Simulation summary

Compound & System & Functional & Remark & Result \\
\hline
amorphous InGaZnO4 of low density (4.75 g/cm³) & 24 Ga atoms, defect-free, quenched sample 3 & DFT (r2SCAN) & not checked against measurements; a learned potential made the glass & mean initial-state 1s binding energy of the 23 Ga atoms bound to 4 O minus that of all Ga atoms 0.01 eV \\
a-SiO₂ functionalized with OH at 4.1 groups/nm² & C atom (in C2F3O2; bonded to 2 O and C) of the adsorbed product of the step OH* + CF3COOH → O2CCF3* + H2O, coverage 0.69 per nm² & PBEsol ΔSCF on r2SCAN+rVV10 geometries & not checked against measurements; one small patch, and a learned potential made the glass; the surface is metastable, as it has a lower form; the product may have lower forms; less sure, as electrons probably drifted into a level that the hole pulls down & C 1s BE shift (reference: C attached to C and 2 O in CF₃COOH vapor) -0.63 eV \\